First-principles data

a (100)-oriented ordered Ta<sub>0.5</sub>Nb<sub>0.5</sub>C surface (P4/nmm, No. 129) (6.3 Å thick) was studied in HSE, where its average DOS within approximately ±0.2 eV of the Fermi level equals 0.334 states/eV per atom.
a (010)-oriented CaRh<sub>2</sub>B<sub>2</sub> surface (Fddd, No. 70) (6.9 Å thick) was studied in rMS-RPBEl, where its average DOS within approximately ±0.2 eV of the Fermi level equals 0.384 states/eV per atom.
a (100)-oriented YTi<sub>2</sub>Ga<sub>2</sub> surface (I4/mmm, No. 139) (4.0 Å thick) was studied in GGA-PBEsol, where its average DOS within approximately ±0.2 eV of the Fermi level equals 1.139 states/eV per atom, its spin polarization ratio near the Fermi energy equals 15.03 % and its largest on-site spin moment equals 0.849 Bohr magnetons.
A (110) thin film of ScPt (~14 Å thick, outermost Pt replaced by Ir) was studied in GAM, where its average DOS within approximately ±0.2 eV of the Fermi level equals 0.654 states/eV per atom.
ordered W<sub>0.6</sub>Mo<sub>0.4</sub> (Fmmm, No. 69) was studied in optB88-vdW, where its average DOS within approximately ±0.2 eV of the Fermi level equals 0.552 states/eV per atom.
The (100) surface of Sc4SiPS2 (I-4m2) (5.2 Å film) was studied in GGA-PBEsol (remark: doubtful), where its average DOS within approximately ±0.2 eV of the Fermi level equals 0.406 states/eV per atom.
A (10-10) film of Y2Pt4InAl (about 8 Å thick, with Ag for the outermost Pt) was studied in HISS, where its average DOS within approximately ±0.2 eV of the Fermi level equals 0.435 states/eV per atom.
a (11-20)-oriented InTeS<sub>2</sub> surface (R-3m, No. 166) (7.5 Å thick) was studied in GGA-PBEsol (remark: doubtful: the k-mesh, or the interpolation on it, may be too coarse), where its average DOS within approximately ±0.2 eV of the Fermi level equals 0.222 states/eV per atom.